DFT results

LAK on r²SCAN geometries predicts that an In atom (bonded to 6 O at 2.07 to 2.34 Å) in amorphous In-Ga-Zn-O (In:Ga:Zn = 2:1:3) (pristine structure from quench run 7) (remark: such values missed their lab check, which had only other elements; a learned potential made the glass; the sign means little, as η is near 1) has a QCC C_Q for In-115 of 206 MHz.
r2SCAN predicts that an In atom (bonded to 5 O; to 6 O without the defect; 2.48 Å from the defect) at an O vacancy (charge +2; the missing O was bonded to 4 In; nearest metals In at 2.3 Å, In at 2.5 Å, In at 2.5 Å, In at 3.1 Å and In at 3.6 Å) in amorphous In-Ga-Zn-O (In:Ga:Zn = 10:1:1) (remark: such values missed their lab check, which had only other elements; a learned potential made the glass) has a QCC C_Q for In-115 of 366 MHz and an EFG asymmetry parameter η of 0.04.
r2SCAN gives an In atom (bonded to 6 O; 2.82 Å from the defect) at interstitial H (charge -1; as a hydroxyl; nearest metals Zn at 2.2 Å, In at 2.3 Å, In at 2.6 Å, In at 2.8 Å and In at 3.4 Å) in amorphous In-Zn-O with In:Zn = 5:1 (remark: such values missed their lab check, which had only other elements; a learned potential made the glass; it may ionize in a larger cell; metals trap two of the electrons, and in HSE06 such forms are almost never as stable as charge +1) a QCC C_Q for In-115 of -216 MHz and an EFG asymmetry parameter η of 0.43.
r²SCAN with semicore states gives an In atom (bonded to 5 O at 2.11 to 2.17 Å) in amorphous In-Ga-Zn-O (In:Ga:Zn = 3:2:1) (pristine structure from quench run 8) (remark: such values missed their lab check, which had only other elements; a learned potential made the glass) a QCC C_Q for In-115 of 245 MHz.
r2SCAN gives an In atom (bonded to 5 O; 3.55 Å from the defect) at an O vacancy holding one H (charge +1; as H on metal; the missing O was bonded to 2 In and 1 Ga; nearest metals In at 1.9 Å, Ga at 2.0 Å, In at 2.5 Å, In at 3.4 Å and In at 3.4 Å) in amorphous In-Ga oxide (In:Ga = 2:1) (remark: such values missed their lab check, which had only other elements; a learned potential made the glass) a QCC C_Q for In-115 of 336 MHz and an EFG asymmetry parameter η of 0.70.
LAK on r²SCAN geometries predicts that an In atom (bonded to 6 O; 2.80 Å from the defect) at interstitial H (charge -1; as a hydroxyl; nearest metals Ga at 2.3 Å, Ga at 2.4 Å, In at 2.8 Å, In at 3.0 Å and In at 3.1 Å) in amorphous In-Ga oxide (In:Ga = 3:1) (remark: such values missed their lab check, which had only other elements; a learned potential made the glass; it may ionize in a larger cell; metals trap two of the electrons, and in HSE06 such forms are almost never as stable as charge +1) has a QCC C_Q for In-115 of -163 MHz.
LAK on r²SCAN geometries predicts that an In atom (neighbours O at 1.99, 2.06, 2.18, 2.29 and 2.61 Å; nearest metal In at 3.16 Å; 2.46 Å from the defect) at an O vacancy (charge +2; the missing O was bonded to 3 In; nearest metals In at 2.2 Å, In at 2.5 Å, In at 3.1 Å, Ga at 3.5 Å and In at 3.5 Å) in amorphous In-Ga-Zn-O (In:Ga:Zn = 3:1:1) (remark: such values missed their lab check, which had only other elements; a learned potential made the glass; the sign means little, as η is near 1) has a QCC C_Q for In-115 of -474 MHz and an EFG asymmetry parameter η of 0.95.
LAK on r²SCAN geometries predicts that an In atom (neighbours O at 2.13, 2.16, 2.18, 2.21 and 2.61 Å; H at 1.81 Å; nearest metal In at 3.24 Å; 1.81 Å from the defect) at interstitial H (charge -1; as H on metal; nearest metals In at 1.8 Å, In at 1.9 Å, In at 3.0 Å, In at 3.4 Å and Zn at 3.7 Å) in amorphous In-Zn-O with In:Zn = 2:1 (remark: such values missed their lab check, which had only other elements; a learned potential made the glass; usually not the lowest form at this charge; includes a lasting rearrangement of the glass) has a QCC C_Q for In-115 of 210 MHz and an EFG asymmetry parameter η of 0.86.
r2SCAN predicts that an In atom (bonded to 6 O; to 5 O without the defect; 2.56 Å from the defect) at interstitial H (charge +1; as a hydroxyl; nearest metals Zn at 2.4 Å, Zn at 2.5 Å, In at 2.6 Å, Ga at 2.6 Å and Ga at 2.8 Å) in amorphous In-Ga-Zn-O (In:Ga:Zn = 4:1:1) (remark: such values missed their lab check, which had only other elements; a learned potential made the glass) has a QCC C_Q for In-115 of -300 MHz and an EFG asymmetry parameter η of 0.80.
LAK on r²SCAN geometries gives an In atom (bonded to 6 O at 2.11 to 2.48 Å) in amorphous In-Ga-Zn-O (In:Ga:Zn = 1:4:1) (pristine structure from quench run 7) (remark: such values missed their lab check, which had only other elements; a learned potential made the glass) a QCC C_Q for In-115 of 202 MHz.
HSE06 on r²SCAN geometries predicts that an In atom (bonded to 5 O and 1 H; to 6 O without the defect; 2.02 Å from the defect) at an O vacancy holding one H (charge -1; as H on metal; the missing O was bonded to 4 In; nearest metals In at 1.9 Å, In at 2.2 Å, In at 2.4 Å, In at 2.4 Å and In at 3.4 Å) in In₂O₃ in the amorphous state (remark: such values missed their lab check, which had only other elements; a learned potential made the glass; it may ionize in a larger cell; metals trap two of the electrons, and in HSE06 such forms are almost never as stable as charge +1; includes a lasting rearrangement of the glass) has a QCC C_Q for In-115 of -290 MHz.
r2SCAN gives an In atom (neighbours O at 2.08, 2.08, 2.10, 2.22 and 2.38 Å; nearest metal Zn at 3.00 Å; 2.56 Å from the defect) at an O vacancy (charge +2; the missing O was bonded to 1 In, 1 Ga and 2 Zn; nearest metals Zn at 2.1 Å, Zn at 2.3 Å, Ga at 2.3 Å, In at 2.6 Å and Ga at 2.9 Å) in amorphous In-Ga-Zn oxide (In:Ga:Zn = 1:1:4) (remark: such values missed their lab check, which had only other elements; a learned potential made the glass) a QCC C_Q for In-115 of 326 MHz and an EFG asymmetry parameter η of 0.34.
LAK on r²SCAN geometries predicts that an In atom (bonded to 6 O at 2.10 to 2.33 Å) in amorphous In-Ga-O with In:Ga = 1:2 (pristine structure from quench run 4) (remark: such values missed their lab check, which had only other elements; a learned potential made the glass) has a QCC C_Q for In-115 of -153 MHz.
LAK on r²SCAN geometries predicts that an In atom (bonded to 6 O; 3.90 Å from the defect) at an O vacancy with one H 2.4 Å away (charge -1; as H on metal; the missing O was bonded to 1 In and 2 Ga; the metals nearest to the vacant site are Ga at 1.3 Å, In at 1.9 Å, Ga at 2.2 Å, Ga at 3.6 Å and In at 3.6 Å) in amorphous In-Ga-O with In:Ga = 1:1 (remark: such values missed their lab check, which had only other elements; a learned potential made the glass; metals trap two of the electrons, and in HSE06 such forms are almost never as stable as charge +1; the sign means little, as η is near 1) has a QCC C_Q for In-115 of 169 MHz.
r2SCAN gives an In atom (bonded to 4 O; to 5 O without the defect; 2.51 Å from the defect) at an O vacancy (charge +2; the missing O was bonded to 4 In; nearest metals In at 1.7 Å, In at 2.5 Å, In at 2.7 Å, In at 2.7 Å and Zn at 3.5 Å) in amorphous In-Zn-O with In:Zn = 1:1 (remark: such values missed their lab check, which had only other elements; a learned potential made the glass; the structure isn't a minimum in HSE06; the sign means little, as η is near 1) a QCC C_Q for In-115 of -159 MHz and an EFG asymmetry parameter η of 0.99.